rhombohedral ordered Cd0.5Zn0.5Te (R3m, #160), neutral vacancy on the Te sublattice (site 4 of 8), relative to the pure elements, supercell of 48 atoms / DFT (PBEsol) / defect formation energy: 2.42 eV
orthorhombic Ti2Pd2InSb (titanium palladium indium antimonide) (Fdd2, #43), neutral interstitial Ti, relative to the pure elements, supercell of 24 atoms / DFT (PBEsol) / defect formation energy: 0.49 eV
tetragonal Co2WSi3 (cobalt tungsten silicide) (P-4m2, #115), neutral vacancy on the W sublattice, relative to the pure elements, supercell of 24 atoms / HSE06 hybrid DFT (remark: doubtful: it includes the strain energy of another functional's geometry) / defect formation energy: 2.41 eV
orthorhombic intermetallic Zr4TiZn (Cmmm, #65), neutral Ti-on-Zn antisite, relative to the pure elements, supercell of 36 atoms / DFT (PBEsol) / defect formation energy: 0.66 eV
trigonal Ba3Sc2TaO9 (barium scandium tantalum oxide) (P-3m1, #164), neutral Sc-on-Ba antisite (site 1 of 2), relative to the pure elements, supercell of 30 atoms / DFT (PBEsol) / defect formation energy: -1.77 eV
monoclinic In6Se3S2 (C2/m, #12), neutral vacancy on the In sublattice (next to 3 S), relative to the pure elements, supercell of 33 atoms / r2SCAN meta-GGA / defect formation energy: 0.42 eV
monoclinic PbCd2Se3 (lead cadmium selenide) (C2/c, #15), neutral F in an interstitial position, relative to the pure elements, supercell of 36 atoms / rev-vdW-DF2 (remark: doubtful: it includes the strain energy of another functional's geometry) / defect formation energy: -1.81 eV
hexagonal intermetallic Mg14ZrNi (P-6m2, #187), neutral vacancy on the Mg sublattice (next to 12 Mg), relative to the pure elements, supercell of 32 atoms / r2SCAN+rVV10+SOC (remark: doubtful: it includes the strain energy of another functional's geometry) / defect formation energy: 0.92 eV
monoclinic KV5S8 (potassium vanadium sulfide) (C2/m, #12), neutral vacancy on the vanadium sublattice (site 3 of 3), relative to the pure elements, supercell of 28 atoms / DFT (PBEsol) / defect formation energy: 2.64 eV
rhombohedral intermetallic YSc2Pd4In (R-3m, #166), neutral Y-on-In antisite, relative to the pure elements, supercell of 32 atoms / DFT (PBEsol) / defect formation energy: 0.16 eV
monoclinic PtGeS2Se (C2/m, #12), neutral S-on-Ge antisite, relative to the pure elements, supercell of 30 atoms / DFT-LDA (remark: doubtful: it includes the strain energy of another functional's geometry) / defect formation energy: 2.52 eV
In3NPSb (Cm), neutral P-on-N antisite (site 2 of 2), 36-atom cell, from the pure elements / r2SCAN meta-GGA / defect formation energy: -1.33 eV
rhombohedral Sc2SbTe (R3m, #160), neutral vacancy on the Te sublattice, relative to the pure elements, supercell of 28 atoms / DFT-LDA (remark: doubtful: it includes the strain energy of another functional's geometry) / defect formation energy: 4.14 eV
HgZnTe2 (P1), neutral Hg vacancy (site 2 of 3), 24-atom cell, from the pure elements / PBEsol+D3(BJ) (remark: doubtful: it includes the strain energy of another functional's geometry) / defect formation energy: 1.86 eV
CuCdAlS3 (Cm), neutral S vacancy (next to 2 Al, 1 Cd and 1 Cu), 36-atom cell, from the pure elements / GAM (remark: doubtful: it includes the strain energy of another functional's geometry) / defect formation energy: 2.99 eV
rhombohedral ordered Cd0.4Zn0.6Se (R3m, #160), neutral vacancy on the Se sublattice (site 4 of 5), relative to the pure elements, supercell of 40 atoms / HSE06 hybrid DFT / defect formation energy: 2.79 eV
rhombohedral HfTi5AlC3 (hafnium titanium aluminum carbide) (R3m, #160), neutral Al-on-C antisite (site 1 of 3), relative to the pure elements, supercell of 40 atoms / DFT (PBEsol) / defect formation energy: 5.55 eV
monoclinic YSc5AlN7 (yttrium scandium aluminum nitride) (Cm, #8), neutral Y-on-Sc antisite (site 4 of 5), relative to the pure elements, supercell of 28 atoms / MS1 (remark: doubtful: it includes the strain energy of another functional's geometry) / defect formation energy: 0.99 eV
monoclinic Rb2CaThSe4 (rubidium calcium thorium selenide) (P2/m, #10), neutral vacancy on the Th sublattice, relative to the pure elements, supercell of 32 atoms / r2SCAN meta-GGA / defect formation energy: 10.98 eV
tetragonal intermetallic Hf2ZrRh (P4/mmm, #123), neutral interstitial Zr, relative to the pure elements, supercell of 32 atoms / HSE06 hybrid DFT (remark: doubtful: it includes the strain energy of another functional's geometry) / defect formation energy: 3.79 eV
tetragonal intermetallic Mo2RhPt (P4/mmm, #123), neutral Rh-on-Mo antisite, relative to the pure elements, supercell of 32 atoms / r2SCAN+SOC (remark: doubtful: it includes the strain energy of another functional's geometry) / defect formation energy: 0.27 eV
trigonal ordered Cd0.875Zn0.125Se0.625Te0.375 (P3m1, #156), neutral Te-on-Cd antisite (site 7 of 7), relative to the pure elements, supercell of 48 atoms / r2SCAN meta-GGA / defect formation energy: 2.76 eV
trigonal intermetallic Hf2Ni3CuAl2 (P3m1, #156), neutral Al-on-Ni antisite (next to 3 Al, 4 Hf and 4 Ni), relative to the pure elements, supercell of 32 atoms / DFT (PBEsol) / defect formation energy: 0.68 eV
tetragonal intermetallic MgTi2Rh3 (P4/mmm, #123), neutral Rh-on-Ti antisite, relative to the pure elements, supercell of 24 atoms / PET-OMAD-S (machine-learned potential) / defect formation energy: 1.25 eV